DFT results

Q: What does HSE06 give for InGaBAs3 (Cm) (on the lattice of InGaBP3)?
A: The calculated bandgap is 0.77 eV.

Q: What does HSE06 give for Ag₂CdSnSe₄ (I4̄2m, no. 121) ((110) in-plane biaxial strain of +1.5%)?
A: The calculated bandgap is 0.72 eV.